Computed values

Calculations on InGaAsSb(11-20) (No. 160) (8.8 Å slab) with RPBE yield an electron affinity of 3.9 eV. With PBE+D3(BJ), we obtain for a sheet of 3R-MoSSe (R3m) (4 layers) (remark: doubtful) an electron affinity of 5.7 eV. Calculations on the (100) surface of GaAlP2 (P-4m2) (9.6 Å film) with DFT (LDA) yield an electron affinity of 4.8 eV. Calculations on a free-standing 2D crystal of Ga$_2$SeS (No. 186) (2-layer slab) with r2SCAN+rVV10 (remark: doubtful) yield an electron affinity of 3.6 eV.